{"formula": "amorphous InGaZnO4 (cooled at 3 K/ps)", "case": "In atom (bonded to 5 O; 2.69 Å from the defect) at interstitial H (charge +1; as a hydroxyl; nearest metals In at 2.5 Å, In at 2.7 Å, In at 2.7 Å, Zn at 2.7 Å and Ga at 2.7 Å)", "xc": "HSE06 on r2SCAN geometries", "remark": "such values missed their lab check, which had only other elements; a learned potential made the glass", "quadrupole coupling C_Q of ¹¹⁵In [MHz]": 390}
{"formula": "OH-terminated amorphous SiO2 (4.1 OH nm⁻²)", "case": "loss peak (mostly the bend of OH bonded to Si) in the infrared difference spectrum (after less before, reacting groups only, field normal to the surface, 20 cm-1 line width) of the step O-H* + Hf(NEtMe)4 → O-Hf(NEtMe)3* + HNEtMe, cell area 1.5 nm²", "xc": "r2SCAN+rVV10", "remark": "not checked against measurements; one small patch, and a learned potential made the glass; the product may have lower forms", "infrared intensity lost (per cell, as that of one line of the same height) [km/mol]": 24}
{"formula": "fluorinated m-HfO2(-111) with 18.3 F/nm²", "case": "reaction Hf* + F* + Si(CH3)3(OCH3)(g) → Hf(OCH3)* + SiF(CH3)3(g) at a top Hf atom (originally bonded to already come out onto the surface, 6.3 Å from its site, and has 6 F), rebuilt surface geometry, in-plane cell area 1.31 nm²", "xc": "HSE06-D3(BJ)//r2SCAN+rVV10", "remark": "not checked against measurements; includes a rearrangement of the surface; the surface has many rebuilt forms, and lower ones may exist; the surface is metastable, as it has a lower form", "reaction energy of the ligand's uptake [eV]": -0.44}
{"formula": "isolated Ru adatom on Ru(0001) with 0.25 ML of Bi substituted into the surface layer", "xc": "GGA-PBEsol", "remark": "the clean slab's structure differs between functionals; the added element's arrangement is assumed", "distance to the nearest Ru atom (at the easiest hop's saddle) [Å]": 2.21, "height above the clean surface's outermost atom (at the easiest hop's saddle) [Å]": 1.00, "Bader charge (at the easiest hop's saddle) [e]": -0.14, "magnitude of its Hirshfeld spin moment (at the easiest hop's saddle) [μB]": 0.00}